| Crystal | Symmetry | System | Method | Calculated minimum direct energy gap [eV] |
|---|---|---|---|---|
| orthorhombic AsF₃ | Ama2, orthorhombic | - | r²SCAN | 6.147 |
| rhombohedral Mg₂CdHg₄S₇ | R3m, rhombohedral | (0001) biaxial strain, ε = +1% | GGA-PBEsol | 0.149 |